Relaxed structures from a DFT study of N on O's site near the interface of amorphous Al2O3 on amorphous InGaZnO4

They can include metastable forms and reference structures, such as a clean host or a free molecule. Learned potentials proposed many of the starting structures, and made any amorphous part.

A periodic cell (Al104Ga40In40NO315Zn40, charge +2, net moment 1 μB), relaxed in HSE06:
540
Lattice="11 11 0 -11 11 0 0 0 25.6374" pbc="T T T"
O -3.436 9.308 0.185
O 7.568 9.533 0.183
O 0.296 9.915 0.223
O 0.319 20.969 0.224
Ga -2.694 3.733 0.295
In 2.576 3.952 0.468
In 2.572 14.873 0.471
O 5.739 7.217 0.606
O -5.299 7.123 0.657
Zn 6.817 11.243 0.651
Zn 3.511 11.532 0.675
Zn -7.515 11.556 0.696
Zn -4.424 10.762 0.801
In -7.392 7.516 1.04
In -1.564 9.008 1.009
Ga -5.3 16.329 1
In -1.586 20.29 0.99
O -2.041 5.315 1.07
In -0.047 6.105 1.132
In 3.63 7.533 1.055
O 1.418 7.664 1.076
O -5.127 14.127 1.062
Ga 5.632 16.236 1.094
O 1.453 18.792 1.149
O 3.861 5.4 1.218
O 5.75 14.197 1.188
In 0.229 17.144 1.231
O -1.898 15.053 1.283
O 3.775 16.377 1.263
Zn -0.252 14.007 1.49
O -1.918 2.681 1.62
Zn -0.014 2.896 1.642
O -7.649 9.823 1.588
O 3.359 9.759 1.563
O -0.079 12.1 1.575
O -7.923 13.232 1.632
O 0.409 0.967 1.747
O 2.923 13.168 1.665
Zn 1.489 9.551 1.787
Zn -9.536 9.706 1.864
O 0.941 4.477 2.181
O 0.892 15.406 2.244
O -1.656 17.611 2.174
O 5.692 11.297 2.272
O -5.281 11.246 2.409
O -1.268 7.462 2.498
O -2.205 10.352 2.496
Ga -5.013 13.091 2.525
O 8.809 10.676 2.561
Ga 5.781 13.087 2.596
N -1.486 18.849 2.62
Zn -2.676 15.939 2.85
O -4.57 16.44 2.776
O -4.667 5.509 2.874
Zn -2.559 5.77 2.944
Ga -0.684 11.219 3.041
O -6.75 7.682 3.063
O 4.433 7.682 3.079
Ga 10.402 11.346 3.15
O 0.454 9.713 3.428
In 4.335 9.891 3.435
O -3.414 12.842 3.368
Ga -8.062 13.04 3.436
Zn -2.178 2.816 3.525
In -6.771 9.846 3.51
Ga 2.812 13.023 3.478
O 0.418 20.755 3.54
O 0.937 17.699 3.646
O 1.196 6.74 3.703
O 7.133 13.008 3.838
O -6.244 13.618 3.836
Ga 1.431 4.887 3.944
Ga -0.171 7.947 3.906
O 4.571 13.65 3.91
Zn 4.953 15.647 4.028
Zn -5.932 15.666 3.975
Ga 1.296 15.84 4.017
In -3.625 10.796 4.071
O 2.907 11.32 4.074
O -8.072 11.369 4.138
Ga -0.276 19.038 4.112
Zn 2.794 18.114 4.214
O -1.711 4.502 4.268
Zn 3.018 7.111 4.291
In -5.021 7.268 4.261
In 6.144 7.375 4.324
In 7.48 10.928 4.28
O 1.736 3.025 4.374
O -5.004 9.325 4.43
O 6.094 9.434 4.407
O -1.7 15.376 4.407
O 1.66 13.995 4.498
O -0.865 1.491 4.558
O 3.295 5.165 4.558
O -0.701 12.225 4.551
Zn -2.236 13.55 4.629
O 3.158 16.203 4.567
O -3.122 6.836 4.942
Zn 1.646 10.163 5.003
O -8.067 8.807 5.117
O 3.045 8.841 5.125
Zn -9.372 10.227 5.051
O -3.054 18.016 5.2
O -4.689 15.114 5.435
O -2.339 10.029 5.54
Zn 0.113 2.98 5.642
Ga -5.397 13.416 5.578
Ga 5.65 13.368 5.561
O 6.129 15.165 5.568
O -0.37 8.128 5.69
O 8.83 10.122 5.681
O 0.867 4.936 5.837
O -4.376 11.946 5.796
Zn 0.137 13.98 5.824
In -2.773 4.956 5.949
O 0.839 15.931 5.918
O -0.255 19.169 5.893
O 6.601 11.901 6.039
In -2.724 16.125 6.034
O -5.934 6.805 6.117
O 5.099 6.845 6.13
In 2.768 4.061 6.373
In 2.761 15.039 6.396
In -2.375 8.16 6.491
In -1.157 11.391 6.499
O -6.928 13.309 6.577
O 4.049 13.3 6.604
O -1.624 13.532 6.617
Zn 0.296 6.572 6.685
In 9.832 11.572 6.719
O 0.907 10.719 6.751
O -10.097 10.773 6.769
Zn 0.331 17.535 6.837
In -2.244 19.296 6.792
In -7.1 8.281 6.91
In 3.947 8.347 6.939
O -1.282 2.647 7.085
Zn -8.328 11.95 7.129
O 1.459 2.587 7.188
O -6.772 10.388 7.233
Zn 2.675 11.936 7.194
O -1.601 6.308 7.322
O 1.38 13.594 7.331
Zn -5.372 5.389 7.404
O 4.186 10.422 7.354
In -4.576 10.81 7.55
Zn -5.359 16.493 7.481
O -1.537 17.293 7.455
O 1.759 7.697 7.613
O 1.828 18.655 7.626
O -3.567 4.462 7.801
O -3.925 8.805 7.758
In 6.43 10.862 7.798
O -3.6 15.501 7.824
O 7.057 8.846 7.913
Ga 0.859 20.252 7.865
O 4.022 4.492 7.962
Ga 0.877 9.303 7.971
O 3.976 15.491 8.015
O -2.515 11.424 8.122
O 8.48 11.452 8.38
In -2.903 13.565 8.4
O -0.825 19.936 8.543
O -4.902 12.889 8.561
In 8.074 13.599 8.558
Ga -6.574 13.732 8.554
Ga 4.378 13.729 8.582
O -0.816 9.101 8.685
O 6.057 12.927 8.658
In 0.245 3.078 8.825
Zn -2.439 5.576 8.992
O -6.764 8.341 9.011
O 4.222 8.331 9.046
Ga -7.062 10.235 9.121
O -7.639 12.168 9.072
In 0.371 14.06 9.101
Zn -2.427 16.508 9.069
Ga 3.902 10.228 9.229
O 3.303 12.204 9.153
O -5.064 6.128 9.288
O -8.984 9.774 9.296
O 5.921 6.136 9.364
O 2.01 9.773 9.4
O -0.019 1.107 9.475
O -1.536 14.74 9.529
Zn 2.299 7.561 9.571
In -4.679 8.169 9.611
O 0.003 12.089 9.588
Zn 2.305 18.64 9.602
O -1.544 3.874 9.65
In 6.306 8.165 9.732
O -5.249 10.393 9.718
O 5.664 10.448 9.896
O 1.678 3.931 10.03
In -1.616 10.92 9.971
Zn -9.314 11.512 10.075
O 1.832 14.985 10.108
Ga -0.986 18.938 10.12
O -2.653 7.112 10.215
Ga -0.976 7.937 10.18
Zn 1.691 11.48 10.238
O -2.632 18.055 10.26
O 0.513 6.939 10.407
In 9.404 11.207 10.41
O -6.478 14.437 10.365
O 4.58 14.445 10.414
Ga 4.74 16.313 10.399
O 0.53 17.975 10.427
Ga 4.728 5.291 10.453
Zn -4.839 12.213 10.496
Zn 6.049 12.38 10.592
O -2.901 12.492 10.552
O 7.985 12.725 10.668
O 3.234 6.424 10.806
O 3.253 17.448 10.787
Ga 2.868 3.03 11.188
O -1.225 9.404 11.339
Ga 2.963 14.037 11.298
O -1.246 20.382 11.305
In 1.223 5.354 11.639
In -1.822 3.05 11.722
O -8.824 12.413 11.67
In 1.3 16.415 11.651
O 2.178 12.463 11.77
In -1.861 13.795 11.765
O -7.608 9.362 11.86
O 3.39 9.376 11.891
Zn -3.459 6.369 11.976
Ga -6.741 7.545 12.001
Ga 4.221 7.53 12.025
O -5.083 8.514 11.961
O 5.899 8.485 11.967
Zn -3.432 17.277 11.997
O 5.45 5.94 12.098
O -5.53 5.963 12.051
O -0.089 14.736 12.122
O -5.709 12.218 12.199
O -0.027 3.714 12.293
O 5.203 12.262 12.293
Zn -6.006 10.344 12.416
Zn 5.011 10.357 12.393
O -2.884 15.509 12.403
O -0.904 1.044 12.528
O 2.855 4.243 12.535
O -2.883 4.637 12.456
O 2.884 15.29 12.596
O -0.842 12.142 12.848
Ga 0.907 1.25 12.975
Ga -1.194 8.964 13.14
Ga 0.979 12.304 13.145
Ga -1.197 19.908 13.099
O -2.693 7.796 13.234
O -2.704 18.759 13.228
Ga -8.726 9.096 13.321
Ga 2.293 9.132 13.375
O 0.54 19.238 13.426
Zn 4.356 4.884 13.477
O 3.254 7.363 13.547
O 0.551 8.301 13.46
Zn 4.401 15.95 13.482
O 3.274 18.347 13.518
O 0.616 5.631 13.667
Ga -5.045 13.025 13.674
Ga 5.954 13.053 13.73
O 0.599 16.583 13.676
Ga 6.685 8.441 13.786
Ga -4.304 8.465 13.788
O -3.189 13.19 13.775
O 7.816 13.208 13.779
O -9.526 10.733 13.867
Al -0.028 14.986 13.881
O 1.549 10.777 13.965
O -5.118 14.82 14.032
O 5.901 14.852 14.045
Al 0.073 4.016 14.094
Al -3.246 4.101 14.092
O -4.757 10.211 14.08
O 6.249 10.195 14.075
Al -3.25 15.066 14.075
O 0.891 2.448 14.322
O 1.005 13.655 14.36
O -1.506 9.946 14.637
O 9.503 9.964 14.561
Al 0.657 6.998 14.682
Al 0.639 17.962 14.677
In -1.697 12.062 14.829
In 9.296 12.074 14.767
O -1.531 14.87 14.841
O -1.564 3.843 14.854
O -3.541 16.583 15.047
O -3.533 5.605 15.075
O -7.921 9.238 15.093
O 3.114 9.237 15.143
O -5.253 7.631 15.232
O 5.738 7.611 15.234
Al -7.356 7.521 15.333
O 4.13 5.696 15.366
Al 3.645 7.511 15.353
O -5.679 12.457 15.357
O 5.328 12.462 15.402
O 4.144 16.717 15.376
O -0.79 7.242 15.641
Al -9.102 10.436 15.611
O -0.814 18.241 15.607
Al 1.961 10.447 15.707
Al -4.82 10.943 15.681
Al 6.177 10.931 15.681
O 3.065 3.389 15.797
O 1.981 6.774 15.78
Al -5.17 16.697 15.846
O 1.978 17.767 15.752
Al -5.164 5.705 15.864
O 3.069 14.416 15.871
O 0.679 4.251 16.043
Al -1.187 19.985 16.032
Al 1.393 2.506 16.058
Al 2.455 5.04 16.084
Al -2.354 6.501 16.083
Al -1.161 8.978 16.102
Al 1.385 13.552 16.13
Al 2.486 16.064 16.131
Al -2.372 17.491 16.072
O -3.185 11.315 16.238
O 7.823 11.306 16.214
O 8.179 8.261 16.349
O -8.783 11.981 16.284
O 2.234 12.026 16.329
O -0.499 1.865 16.447
O -2.808 8.251 16.389
O 0.475 9.671 16.399
O -0.478 12.894 16.428
Al -6.405 13.765 16.389
Al 4.591 13.766 16.442
O 0.695 15.279 16.422
O 0.443 20.661 16.366
Al -1.203 3.562 16.664
Al -1.154 14.593 16.69
O -5.463 9.768 16.809
O 5.522 9.754 16.803
O -5.26 15.105 16.792
O 5.745 15.106 16.796
Al -4.489 8.227 16.942
Al 6.508 8.229 16.936
O -2.078 5.137 17.211
O -2.93 13.805 17.225
O 8.069 13.798 17.239
O -2.078 16.143 17.208
O -7.032 7.691 17.279
O 3.964 7.664 17.307
O -4.352 6.401 17.386
O -4.333 17.4 17.367
Al -3.719 4.308 17.632
Al -3.711 15.313 17.624
O -8.285 10.158 17.696
O 2.719 10.175 17.703
Al -6.814 9.331 17.838
Al 7.891 12.14 17.772
Al -3.099 12.16 17.782
O 2.519 5.192 17.856
Al 4.181 9.314 17.855
O -6.732 12.908 17.885
O 4.29 12.933 17.949
O 2.594 16.241 17.887
O 1.528 2.568 18.034
Al 0.982 9.582 18.109
Al -8.391 12.03 18.116
O 1.517 13.541 18.125
Al 0.973 20.569 18.076
Al 2.629 12.062 18.168
Al 2.724 6.864 18.325
Al 2.759 17.902 18.336
O -0.68 3.504 18.48
O -0.821 9.076 18.545
Al 1.132 15.331 18.499
Al -0.124 1.779 18.622
Al 1.146 4.29 18.629
O 1.374 7.943 18.574
O -0.737 14.488 18.558
O 1.373 18.937 18.556
O -0.81 20.084 18.575
O -4.265 8.493 18.726
O 6.743 8.504 18.714
O -4.518 11.544 18.66
O 6.482 11.527 18.656
O 9.319 11.801 18.745
Al -0.114 12.801 18.735
O -10.139 11.2 18.814
O -1.681 11.815 18.767
O 0.116 5.736 18.873
O 0.841 11.189 18.879
O 0.097 16.737 18.913
Al -3.792 6.778 19.149
Al -3.793 17.798 19.143
Al -1.543 5.04 19.201
O -3.535 4.731 19.334
O -2.056 6.824 19.333
Al -0.304 7.422 19.27
O -3.553 15.723 19.34
Al -1.546 16.039 19.257
Al -0.307 18.43 19.281
Al -5.93 12.483 19.419
O -2.066 17.821 19.354
Al 5.111 12.496 19.483
O 4.548 9.343 19.635
O -6.44 9.357 19.622
Al -1.507 10.292 19.639
Al 9.473 10.295 19.654
Al -4.615 9.967 19.781
Al 6.378 9.966 19.802
O 3.456 6.729 19.94
O -7.649 11.849 19.865
O 3.338 11.869 19.896
O 3.512 17.761 19.926
O 1.868 4.234 20.334
O 5.941 6.398 20.333
O 1.897 15.255 20.267
O 0.448 1.912 20.419
O -5.02 6.385 20.375
O -5.105 13.822 20.387
O 5.992 13.789 20.449
O -2.999 10.145 20.494
O 7.991 10.174 20.514
O 0.43 12.899 20.522
Al -6.137 7.76 20.72
Al 4.843 7.771 20.731
Al -10.044 11.199 20.698
Al -4.901 15.643 20.735
O 2.051 9.738 20.848
O -8.965 9.752 20.835
Al 0.96 11.18 20.757
Al 6.161 15.608 20.776
O -1.221 4.687 20.927
Al -7.276 10.414 20.935
O -5.415 11.345 20.894
O 5.563 11.344 20.897
Al 2.945 5.462 21.042
O 0.115 7.44 20.995
Al 3.738 10.454 20.958
O -1.285 15.72 21.023
Al 2.966 16.469 20.992
O 0.108 18.48 20.997
O -0.571 10.335 21.087
O -0.568 21.388 21.083
Al 1.35 14.04 21.424
Al 1.297 2.98 21.456
O -4.804 8.781 21.457
O 6.209 8.78 21.455
O 4.37 4.567 21.636
O 4.381 15.564 21.621
Al -4.518 12.702 21.683
Al 0.075 5.743 21.789
Al 1.675 8.137 21.753
Al 6.605 12.66 21.806
Al 0.11 16.792 21.837
Al 1.646 19.174 21.758
O -7.359 8.3 21.978
O 3.613 8.254 21.986
Al -3.363 9.509 22.087
Al 7.598 9.623 22.142
O 1.901 17.333 22.096
O 1.836 6.255 22.15
O -2.831 13.171 22.152
O 8.274 13.324 22.243
Al -2.272 14.937 22.239
O -3.801 4.806 22.288
O -3.864 15.778 22.255
Al -2.112 4.153 22.371
O -10.002 11.488 22.514
O -8.297 13.44 22.458
O 2.7 13.413 22.451
O 0.44 3.936 22.625
O 0.985 11.384 22.577
O 0.589 15.067 22.592
O -7.138 10.908 22.739
O 3.835 10.92 22.772
O -1.925 8.957 22.941
Al -0.378 10.141 22.853
Al -6.859 14.344 22.892
Al 4.132 14.34 22.881
Al -0.391 21.271 22.866
O 9.079 9.131 23.014
O 7.006 11.123 23.008
O -1.169 5.862 23.097
O -3.92 10.978 23.09
O -5.438 13.278 23.097
O 5.606 13.384 23.114
O 0.776 8.782 23.262
Al -8.526 11.852 23.274
Al 2.44 11.857 23.321
O -0.858 17.106 23.256
O 0.759 19.883 23.281
O 5.086 6.506 23.531
O -5.94 6.445 23.619
Al -6.881 7.873 23.596
Al 4.178 7.955 23.607
Al -4.37 16.825 23.617
Al -4.429 5.669 23.693
Al -1.698 7.376 23.749
Al -5.652 10.74 23.68
Al 5.346 10.866 23.703
Al -2.622 12.188 23.67
Al -1.598 18.538 23.801
Al 8.668 12.697 23.871
O -1.753 14.776 23.95
O -1.117 11.373 24.106
O -3.336 18.196 24.138
O -1.697 3.515 24.204
O -3.392 7.048 24.16
O -5.641 9.062 24.235
O 5.4 9.156 24.212
O 10.002 11.55 24.196
Al 0.01 15.108 24.217
Al 0.083 3.937 24.312
O 4.035 14.459 24.65
O -6.937 14.397 24.661
O 2.823 19.032 24.746
O 2.874 8.073 24.752
O -8.844 11.583 24.939
Al 1.077 8.367 24.991
O 2.067 11.669 24.996
O -3.499 12.965 25.012
Al -5.372 13.459 25.005
Al 5.697 13.654 25.012
Al 1.052 19.439 25.016
O -4.345 4.54 25.098
Al -4.461 8.067 25.119
Al 6.602 8.24 25.144
O -4.288 15.769 25.071
O 1.006 5.131 25.195
O -0.717 7.636 25.206
O -5.791 11.666 25.22
O 5.143 11.826 25.194
O 7.478 12.949 25.19
O 0.309 13.63 25.208
O 1.031 16.112 25.266
O -0.711 18.721 25.344
O 0.581 2.6 25.353
Al 0.303 11.797 25.415
Al 0.451 0.786 25.488
Ga -2.839 14.657 25.452
